First-principles data

Crystal; Space group; Case; Functional; Remark; Result
Si2N2O; Cmc21; B on Si's site next to N on O's site, in its lowest form at each charge; DD-r2SCAN; not checked against measurements; defect relaxation volume for q = 0 -5.3 Å^3
low quartz (silicon dioxide); -; H interstitial neighboring Hf incorporated on the Si sublattice (H(i)–Hf(Si)), most stable configuration of each charge state; HSE; not checked against measurements; "relaxation volume in charge state -1 with the Fermi level at the valence band maximum 29.4 Å^3; relaxation volume in charge state -1 with the Fermi level at the conduction band minimum 12.5 Å^3; strain derivative of the defect formation energy, dE_f/dε, for biaxial tension in the (001) plane, q = -1, E_F at the VBM -89 meV/%; strain sensitivity of the defect formation energy under [100] uniaxial tensile stress, signed minimum over orientations (q = -1, Fermi level at VBM) -73 meV/%; strain coefficient of the formation energy (tension positive) for uniaxial loading along [100] with free lateral relaxation, most positive over orientations, charge -1, Fermi level at E_V -9 meV/%"
silicon (Si); -; F interstitial neighboring an Au substitutional (F(i)–Au(Si)), most stable configuration of each charge state; DD-r2SCAN; -; "relaxation volume in charge state +1 with the Fermi level at the valence band maximum 15.0 Å^3; relaxation volume in charge state +1 with the Fermi level at the conduction band minimum 12.3 Å^3; minimum dE_f/dε over defect orientations for biaxial tensile strain in the (001) plane, q = +1, E_F at the VBM -134 meV/%; biaxial strain coefficient of the defect formation energy ((001) plane, tensile positive), highest value over all orientations, charge state +1, Fermi energy at the valence-band edge -109 meV/%; strain sensitivity of the defect formation energy under [110] uniaxial tensile stress, signed minimum over orientations (q = +1, Fermi level at VBM) -118 meV/%; strain coefficient of the formation energy (tension positive) for uniaxial loading along [110] with free lateral relaxation, most positive over orientations, charge +1, Fermi level at E_V 16 meV/%"
CuAu-type In0.5Ga0.5As; -; In-on-As antisite defect (InAs), alloy with ordered site occupancies, energetically preferred defect structure taken separately for each charge; DD-r2SCAN; "the spin is unsure; not checked against measurements"; "relaxation volume in charge state +1 with the Fermi level at the valence band maximum 15.1 Å^3; relaxation volume in charge state +1 with the Fermi level at the conduction band minimum 31.1 Å^3; strain derivative of the defect formation energy, dE_f/dε, for biaxial tension in the (001) plane, q = +1, E_F at the VBM -70 meV/%; min. dE_f/dε over orientations (uniaxial stress ∥ [100], tetragonal cell, tensile ε > 0, q = +1, E_F = E_VBM) -115 meV/%; maximum strain derivative of the defect formation energy over orientations, uniaxial tension along [100] of the tetragonal cell, charge state +1, Fermi level at the VBM 46 meV/%"
Ta2N; P-31m; S migration by the interstitial mechanism, at rest S takes a site of N and pushes that atom out, at the highest saddle for diffusion in three dimensions, S next to 6 Ta and 1 N, host N displaced off the lattice sites; r²SCAN; rough, from a coarse k-mesh; trace of the relaxation volume tensor 19.5 Å^3
orthorhombic molybdenum mononitride (MoN); Pnma; S interstitial (S(i)), other low-energy position, S in place of a host N pushed off-site, S neighbors Mo ×6 and N ×6, S offset 0.06 Å from the nearest regular N lattice site; r²SCAN; rough, from a coarse k-mesh; trace of the relaxation volume tensor 19.9 Å^3
ordered Hf0.5Zr0.5O2; Pc; Y incorporated on the Hf sublattice neighboring Al incorporated on the Zr sublattice (YHf–AlZr), alloy with ordered site occupancies, energetically preferred defect structure taken separately for each charge; DD-r2SCAN; not checked against measurements; "defect relaxation volume for q = 0 6.3 Å^3; rate of change of formation energy with (001) in-plane biaxial tensile strain at charge 0 -78 meV/%; strain derivative of the defect formation energy under uniaxial tension along [100], charge state 0 13 meV/%"
cuprite copper(I) oxide; -; Ca interstitial (Ca(i)), at the global minimum of its migration energy profile; HSE; "a rival form or path lies close; not checked against measurements"; "relaxation volume in charge state +2 with the Fermi level at the valence band maximum 12.8 Å^3; relaxation volume in charge state +2 with the Fermi level at the conduction band minimum 20.4 Å^3"
α-aluminum oxide; -; Ca incorporated on the Al sublattice neighboring C incorporated on the Al sublattice (CaAl–CAl), most stable configuration of each charge state; DD-r2SCAN; not checked against measurements; "relaxation volume in charge state -2 with the Fermi level at the valence band maximum 16.8 Å^3; relaxation volume in charge state -2 with the Fermi level at the conduction band minimum 0.7 Å^3; strain derivative of the defect formation energy, dE_f/dε, for biaxial tension in the (001) plane, q = -2, E_F at the VBM -748 meV/%; strain sensitivity of the defect formation energy under [100] uniaxial tensile stress, signed minimum over orientations (q = -2, Fermi level at VBM) -376 meV/%; strain coefficient of the formation energy (tension positive) for uniaxial loading along [100] with free lateral relaxation, most positive over orientations, charge -2, Fermi level at E_V -180 meV/%"
wurtzite beryllia; P6_3mc; Be vacancy neighboring Zn incorporated on the Be sublattice (VBe–ZnBe), at the global minimum of its migration energy profile; GGA-PBEsol; "a rival form or path lies close; not checked against measurements"; "relaxation volume in charge state -2 with the Fermi level at the valence band maximum 13.3 Å^3; relaxation volume in charge state -2 with the Fermi level at the conduction band minimum -2.1 Å^3"
monoclinic ZrO2; P21/c; Nb on Zr's site next to a vacancy of Zr, in its lowest form at each charge; DD-r2SCAN; not checked against measurements; "relaxation volume in charge state -4 with the Fermi level at the valence band maximum 9.9 Å^3; relaxation volume in charge state -4 with the Fermi level at the conduction band minimum 8.7 Å^3"
ZnTe; F-43m; Mn on Zn's site, in its lowest form at each charge; HSE; not checked against measurements; "defect relaxation volume for q = 0 6.9 Å^3; rate of change of formation energy with (001) in-plane biaxial tensile strain at charge 0 -19 meV/%; strain derivative of the defect formation energy under uniaxial tension along [110], charge state 0 -9 meV/%"
4H-silicon carbide; P6_3mc; S incorporated on the C sublattice neighboring N incorporated on the C sublattice (SC–NC), most stable configuration of each charge state; DD-r2SCAN; not checked against measurements; "relaxation volume in charge state +1 with the Fermi level at the valence band maximum 8.9 Å^3; relaxation volume in charge state +1 with the Fermi level at the conduction band minimum 9.4 Å^3; strain derivative of the defect formation energy, dE_f/dε, for biaxial tension in the (001) plane, q = +1, E_F at the VBM -343 meV/%; strain sensitivity of the defect formation energy under [100] uniaxial tensile stress, signed minimum over orientations (q = +1, Fermi level at VBM) -162 meV/%; strain coefficient of the formation energy (tension positive) for uniaxial loading along [100] with free lateral relaxation, most positive over orientations, charge +1, Fermi level at E_V -85 meV/%"
rhombohedral LaAlO3; R-3c; interstitial Ga, in the lowest form on its migration path; GGA-PBEsol; "rough, as the host's stress is far from linear; a rival form or path lies close; not checked against measurements"; "relaxation volume in charge state +3 with the Fermi level at the valence band maximum 21.2 Å^3; relaxation volume in charge state +3 with the Fermi level at the conduction band minimum 17.7 Å^3"
cubic niobium monocarbide (NbC); Fm-3m; F interstitial (F(i)), minimum-energy configuration, F_C plus kicked-out C, F coordination 6 Nb + 4 C, off-lattice host C; r²SCAN; rough, from a coarse k-mesh; trace of the relaxation volume tensor 11.8 Å^3
m-hafnia; -; Nb incorporated on the Hf sublattice neighboring C incorporated on the O sublattice (NbHf–CO), most stable configuration of each charge state; HSE; not checked against measurements; "relaxation volume in charge state +2 with the Fermi level at the valence band maximum 0.7 Å^3; relaxation volume in charge state +2 with the Fermi level at the conduction band minimum 0.8 Å^3"
cubic Sc2O3; Ia-3; Mg on Sc's site next to interstitial H, in its lowest form at each charge; DD-r2SCAN; not checked against measurements; "defect relaxation volume for q = 0 -0.3 Å^3; minimum dE_f/dε over defect orientations for biaxial tensile strain in the (001) plane, charge state 0 -26 meV/%; (dE_f/dε_∥)_max over orientations, (001) biaxial strain, tension positive, q = 0 49 meV/%; strain derivative of the defect formation energy for uniaxial stress along [110] (tensile strain positive), charge state 0, minimum over defect orientations -17 meV/%; strain sensitivity of the defect formation energy under [110] uniaxial tensile stress, signed maximum over orientations (q = 0) 39 meV/%"
cubic diamond (carbon); -; S substitutional neighboring an Al substitutional (SC–AlC), most stable configuration of each charge state; HSE; -; "relaxation volume in charge state -1 with the Fermi level at the valence band maximum 18.7 Å^3; relaxation volume in charge state -1 with the Fermi level at the conduction band minimum 17.9 Å^3; minimum dE_f/dε over defect orientations for biaxial tensile strain in the (001) plane, q = -1, E_F at the VBM -1244 meV/%; biaxial strain coefficient of the defect formation energy ((001) plane, tensile positive), highest value over all orientations, charge state -1, Fermi energy at the valence-band edge -830 meV/%; strain sensitivity of the defect formation energy under [110] uniaxial tensile stress, signed minimum over orientations (q = -1, Fermi level at VBM) -916 meV/%; strain coefficient of the formation energy (tension positive) for uniaxial loading along [110] with free lateral relaxation, most positive over orientations, charge -1, Fermi level at E_V -315 meV/%"
LiAl; Fd-3m; rearranged defect that began as Cl on Al's site; r²SCAN; a host atom left its site as it relaxed; "relaxation volume V_rel calculated with a supercell of 256 lattice sites 20.7 Å^3; minimum interatomic distance between the defect atom and Li 2.29 Å; distance between the Cl defect atom and the centre of its original site 1.25 Å"
zinc(II) oxide (ZnO); -; S incorporated on the O sublattice neighboring S incorporated on the O sublattice (SO–SO), most stable configuration of each charge state; r²SCAN; not checked against measurements; "relaxation volume in charge state +2 with the Fermi level at the valence band maximum 28.6 Å^3; relaxation volume in charge state +2 with the Fermi level at the conduction band minimum 31.9 Å^3; strain derivative of the defect formation energy, dE_f/dε, for biaxial tension in the (001) plane, q = +2, E_F at the VBM -196 meV/%; strain sensitivity of the defect formation energy under [100] uniaxial tensile stress, signed minimum over orientations (q = +2, Fermi level at VBM) -90 meV/%; strain coefficient of the formation energy (tension positive) for uniaxial loading along [100] with free lateral relaxation, most positive over orientations, charge +2, Fermi level at E_V 25 meV/%"
magnesia (MgO); -; Li incorporated on the Mg sublattice neighboring B incorporated on the Mg sublattice (LiMg–BMg), most stable configuration of each charge state; HSEsol; not checked against measurements; "relaxation volume in charge state -1 with the Fermi level at the valence band maximum 1.0 Å^3; relaxation volume in charge state -1 with the Fermi level at the conduction band minimum -9.2 Å^3"
aluminum arsenide (AlAs); -; H interstitial neighboring Be incorporated on the Al sublattice (H(i)–Be(Al)), most stable configuration of each charge state; HSE; not checked against measurements; "defect relaxation volume for q = 0 -0.8 Å^3; rate of change of formation energy with (001) in-plane biaxial tensile strain at charge 0 4 meV/%; strain derivative of the defect formation energy for uniaxial stress along [110] (tensile strain positive), charge state 0, minimum over defect orientations -11 meV/%; strain sensitivity of the defect formation energy under [110] uniaxial tensile stress, signed maximum over orientations (q = 0) 15 meV/%"
zinc-blende CdTe; F-43m; As on Te's site next to a vacancy of Cd, in its lowest form at each charge; DD-r2SCAN; not checked against measurements; "relaxation volume in charge state -2 with the Fermi level at the valence band maximum -32.1 Å^3; relaxation volume in charge state -2 with the Fermi level at the conduction band minimum -59.0 Å^3; strain derivative of the defect formation energy, dE_f/dε, for biaxial tension in the (001) plane, q = -2, E_F at the VBM 55 meV/%; strain sensitivity of the defect formation energy under [110] uniaxial tensile stress, signed minimum over orientations (q = -2, Fermi level at VBM) 22 meV/%; strain coefficient of the formation energy (tension positive) for uniaxial loading along [110] with free lateral relaxation, most positive over orientations, charge -2, Fermi level at E_V 33 meV/%"
tetragonal zirconium orthosilicate (ZrSiO4); I4_1/amd; C interstitial (C(i)), at the global minimum of its migration energy profile; GGA-PBEsol; "a rival form or path lies close; not checked against measurements"; "relaxation volume in charge state -2 with the Fermi level at the valence band maximum 10.8 Å^3; relaxation volume in charge state -2 with the Fermi level at the conduction band minimum 2.5 Å^3"
indium(III) phosphide (InP); -; P-on-In antisite defect neighboring a P-on-In antisite defect (PIn–PIn), most stable configuration of each charge state; HSE; -; "relaxation volume in charge state -2 with the Fermi level at the valence band maximum -11.0 Å^3; relaxation volume in charge state -2 with the Fermi level at the conduction band minimum -39.4 Å^3; minimum dE_f/dε over defect orientations for biaxial tensile strain in the (001) plane, q = -2, E_F at the VBM -34 meV/%; biaxial strain coefficient of the defect formation energy ((001) plane, tensile positive), highest value over all orientations, charge state -2, Fermi energy at the valence-band edge 190 meV/%; strain sensitivity of the defect formation energy under [110] uniaxial tensile stress, signed minimum over orientations (q = -2, Fermi level at VBM) -37 meV/%; strain coefficient of the formation energy (tension positive) for uniaxial loading along [110] with free lateral relaxation, most positive over orientations, charge -2, Fermi level at E_V 119 meV/%"
Ti2AlN; P63/mmc; interstitial B, most stable site, B next to 3 Al and 6 Ti; r²SCAN; rough, from a coarse k-mesh; trace of the relaxation volume tensor -0.9 Å^3
hexagonal vanadium disilicide (VSi2); P6_222; migration of the F interstitial, F surrounded by 2 Si and 1 V at the rate-determining saddle point for three-dimensional diffusion; r²SCAN; rough, from a coarse k-mesh; trace of the relaxation volume tensor 15.5 Å^3
alpha-quartz germania; -; O vacancy neighboring Hf incorporated on the Ge sublattice (VO–HfGe), most stable configuration of each charge state; r²SCAN; "the pair may not be bound; not checked against measurements"; "defect relaxation volume for q = 0 5.0 Å^3; rate of change of formation energy with (001) in-plane biaxial tensile strain at charge 0 -15 meV/%; strain derivative of the defect formation energy for uniaxial stress along [100] (tensile strain positive), charge state 0, minimum over defect orientations -29 meV/%; strain sensitivity of the defect formation energy under [100] uniaxial tensile stress, signed maximum over orientations (q = 0) 20 meV/%"
gallium(III) phosphide (GaP); -; Pd interstitial (Pd(i)), at the global minimum of its migration energy profile; GGA-PBEsol; not checked against measurements; defect relaxation volume for q = 0 9.5 Å^3
β-silicon nitride; -; Mg incorporated on the Si sublattice neighboring C incorporated on the Si sublattice (MgSi–CSi), most stable configuration of each charge state; DD-r2SCAN; not checked against measurements; "relaxation volume in charge state -1 with the Fermi level at the valence band maximum 4.9 Å^3; relaxation volume in charge state -1 with the Fermi level at the conduction band minimum 2.6 Å^3"
aluminum nitride (AlN); -; Li incorporated on the Al sublattice neighboring Hf incorporated on the Al sublattice (LiAl–HfAl), most stable configuration of each charge state; HSE; not checked against measurements; "relaxation volume in charge state -1 with the Fermi level at the valence band maximum 9.7 Å^3; relaxation volume in charge state -1 with the Fermi level at the conduction band minimum 2.7 Å^3; strain derivative of the defect formation energy, dE_f/dε, for biaxial tension in the (001) plane, q = -1, E_F at the VBM -439 meV/%; strain sensitivity of the defect formation energy under [100] uniaxial tensile stress, signed minimum over orientations (q = -1, Fermi level at VBM) -168 meV/%; strain coefficient of the formation energy (tension positive) for uniaxial loading along [100] with free lateral relaxation, most positive over orientations, charge -1, Fermi level at E_V -150 meV/%"
BN; F-43m; Be on B's site next to a vacancy of B, in its lowest form at each charge; HSE; "the pair may not be bound; not checked against measurements"; "relaxation volume in charge state -1 with the Fermi level at the valence band maximum 4.1 Å^3; relaxation volume in charge state -1 with the Fermi level at the conduction band minimum 3.6 Å^3; minimum dE_f/dε over defect orientations for biaxial tensile strain in the (001) plane, q = -1, E_F at the VBM -172 meV/%; biaxial strain coefficient of the defect formation energy ((001) plane, tensile positive), highest value over all orientations, charge state -1, Fermi energy at the valence-band edge -138 meV/%; strain sensitivity of the defect formation energy under [110] uniaxial tensile stress, signed minimum over orientations (q = -1, Fermi level at VBM) -88 meV/%; strain coefficient of the formation energy (tension positive) for uniaxial loading along [110] with free lateral relaxation, most positive over orientations, charge -1, Fermi level at E_V -53 meV/%"